Simulation summary

- Ti₄Al (C2/c, no. 15), substitutional thallium impurity at the aluminum site, 1 out of 6: mBEEF (remark: doubtful: it includes the strain energy of another functional's geometry) substitutional energy 0.73 eV
- CsRbK₂Lu₄P₄O₂ (Amm2, no. 38): GGA-PBEsol mixing energy relative to RbKLu₂P₂O and CsKLu₂P₂O in the I4mm structure 1.638 meV atom⁻¹
- CaAuZn₂Ga (Fmm2, no. 42): HSE06 hybrid DFT compression modulus 65 GPa
- La₂AuSi₂ (C2/m, no. 12): GGA-PBEsol E_f -0.82 eV per atom
- PdNi3N (C2/m), neutral N vacancy, 30-atom cell: r2SCAN meta-GGA average outward displacement of the defect's nearest neighbors -0.062 angstrom, maximum displacement of a host atom from its unrelaxed position 0.114 angstrom
- Co4Pt5Zn (P4/mmm), (110) surface, 7.6 Å film: r2SCAN meta-GGA electronic density of states near the Fermi level (within about 0.2 eV) 0.730 states/eV per atom, spin polarisation in the vicinity of the Fermi level -45.63 %, maximum local spin moment 2.265 μ_B
- MgY₂CrB (P4/mmm, no. 123): HSE06 hybrid DFT net spin moment 0.59 μB/atom
- V3N2 (R-3c), (0001) surface, 9.4 Å film: PBEsol+DMFT maximum PM-phase persistent d-shell moment 0.376 μ_B, maximum short-time (τ = 0) d-shell moment 1.806 μ_B, effective mass enhancement 1.386
- ZrMnP (010) (Pnma, no. 62), film thickness 7.2 Å: HSE06 hybrid DFT net spin moment 0.93 μB/atom
- Bi₃Sb₃S₂Te₇ (P1, no. 1): r²SCAN0 theoretical largest gap near E_F 1.376 eV, theoretical highest occupied to lowest unoccupied eigenvalue gap 1.376 eV
- Cd₃Zn₃S₄Se₂ (100) (C2, no. 5), film thickness 6.0 Å: r²SCAN+SOC VBM depth below vacuum 6.10 eV
- Ra₂SrCd₆As₆ (P3̄1m, no. 162): LAK (remark: doubtful: it includes the strain energy of another functional's geometry) mixing energy relative to RaCd₂As₂ and SrCd₂As₂ in the P3̄m1 structure 11.99 meV atom⁻¹
- Ta3GeN (Cmcm), As substituting for Ge, 1 in 6: HISS electronic density of states near the Fermi level (within about 0.4 eV) 0.306 states/eV per atom
- IrCuZnGa (100) (I4̄m2, no. 119), film thickness 5.7 Å: GGA-PBEsol specific surface energy 1.72 J/m2
- SrNiCuSi (P-6m2), (11-20) surface, 8.1 Å film: GAM electronic density of states near the Fermi level (within about 0.2 eV) 0.686 states/eV per atom
- Mg5Sc3 (Cmmm): vdW-DF2 electronic density of states near the Fermi level (within about 0.4 eV) 0.925 states/eV per atom
- Rh5Sn (Cmmm): r²SCAN+D3(BJ)-ATM electronic density of states near the Fermi level (within about 0.4 eV) 1.104 states/eV per atom
- ScNi2Si (P63/mmc), neutral Ni vacancy, 32-atom cell: HSE06 hybrid DFT electronic density of states near the Fermi level (within about 0.4 eV) 0.372 states/eV per atom
- alpha-niobium dioxide, neutral oxygen-site vacancy (site 4 of 4), 48-atom host supercell: HSE06 hybrid DFT theoretical largest gap near E_F 0.962 eV, theoretical highest occupied to lowest unoccupied eigenvalue gap 0.962 eV; vs observed: undoped NbO2 (I41/a): band gap 0.88 eV
- SrZnBiH (112̄0) (P3m1, no. 156), film thickness 9.0 Å: r²SCAN+D4 theoretical minimum direct energy gap 1.706 eV
- Cd2GeSe4 (I-42m), (101) surface, 15.7 Å film: r²SCAN+rVV10 theoretical minimum direct energy gap 1.980 eV
- Y8IrZn2 (P-1): r²SCAN+D3(BJ)-ATM electronic density of states near the Fermi level (within about 0.4 eV) 0.769 states/eV per atom
- CoAl₃ (Cmcm, no. 63): r2SCAN meta-GGA lattice constant a 2.895 angstrom, b 9.287 angstrom, unit-cell parameter c 8.060 angstrom
- Sc₂Ir₅P₂ (P4/mmm, no. 123), neutral iridium self-interstitial, relative to the pure elements, supercell of 36 atoms: PET-OMat-S (machine-learned potential) defect formation energy 4.02 eV
- Mg6ZnAl (P-6m2), neutral Al vacancy, 48-atom cell: DFT-LDA (remark: doubtful) electronic density of states near the Fermi level (within about 0.4 eV) 0.352 states/eV per atom
- K₃TaNb₂O₉ (Pm, no. 6), neutral niobium-site vacancy (site 1 of 2), 30-atom host supercell: DFT-LDA (remark: doubtful: the moment doesn't fit the electron count, so bands are partly filled on this k-mesh) cell spin magnetic moment 4.875 μ_B, maximum local spin moment 0.913 μ_B
- MoVS₄, neutral sulfur-site vacancy (next to 2 Mo and 1 V) in a sheet, relative to the pure elements, supercell of 36 atoms: GGA-PBEsol defect formation energy 2.52 eV
- Cr₈Ni (C2/m, no. 12): r2SCAN meta-GGA volume per atom 11.2 Å^3/atom
- Rh₄Cu (I4/m, no. 87): rev-vdW-DF2 (remark: doubtful: it includes the strain energy of another functional's geometry) E_f 0.04 eV per atom
- Na4Cd4P2BiSb (Pm): GGA-PBEsol volume per atom 24.7 Å^3/atom
- CsRb₃Br₄F₄ (Amm2, no. 38): r2SCAN meta-GGA E_f -2.02 eV per atom
- Pd₈AgGa₂ (110) (C2/m, no. 12), film thickness 3.8 Å: r2SCAN meta-GGA electron work function 4.85 eV